DFT results

We ran DFT (r2SCAN) on an O atom (bonded to 2 Ga and 1 Zn; 3.84 Å from the defect) at an O vacancy holding one H (charge -1; as H on metal; the missing O was bonded to 2 Ga and 1 Zn; nearest metals Ga at 1.7 Å, Ga at 1.8 Å, Zn at 3.1 Å, Zn at 3.3 Å and In at 3.4 Å) in amorphous InGaZnO4 of low density (5.24 g/cm³) (remark: such values missed their lab check; a learned potential made the glass; metals trap two of the electrons, and in HSE06 such forms are almost never as stable as charge +1) and found that its ¹⁷O quadrupole coupling constant (C_Q) is 5.12 MHz and its electric field gradient asymmetry parameter is 0.47.